DFT results

the gas-phase ligand exchange ScCp3 + Al(CH3)3 → Sc(CH3)Cp2 + Al(CH3)2Cp / ωB97M-V//ωB97X-D3(BJ) (remark: not checked against measurements) / ΔGr at 1 bar and 300 °C: 30.6 kJ/mol / ΔGr at 1 bar and 400 °C: 27.4 kJ/mol